First-principles data

| crystal | symmetry | method | result |
|---|---|---|---|
| Br6LiRu | #12 | r2SCAN+rVV10 | formation energy relative to the convex hull 43 meV atom⁻¹; cohesive energy Ec 2.76 eV/atom; ρ 4.58 g cm⁻³ |
| Hf2Ga3 | Fdd2 | r2SCAN | real part of the dielectric constant at a wavelength of 633 nm 5.7; Im(ε) at 633 nm 23 |